Q: What does transition-state theory on rev-vdW-DF2//r2SCAN+rVV10 (no better than guessing on published processes) give for the initial uptake of bis(ethylcyclopentadienyl)ruthenium after the inhibitor pyridine (100 Pa; a layer with a one-molecule gap in each cell wherever it stays) on pristine Mo(110) against a methylated amorphous SiO2 model of SiOCH bearing 2.8 Si-CH3 and 1.4 OH groups per nm² (P_prec = 10 Pa) (remark: this method missed its lab check on sticking probabilities; first steps on ideal surfaces, not a film's selectivity; one patch of a glass that a learned potential made; the slab may have a lower form; this approach missed its lab check on selectivity; uptake on Mo(110) may be too high; uptake on SiOCH may be too high)?
A: The log10 of the ratio of the uptake rate on Mo(110) to that on SiOCH at 250 °C is 11.5 and the log10 of the ratio of the uptake rate on Mo(110) to that on SiOCH at 350 °C is 8.9.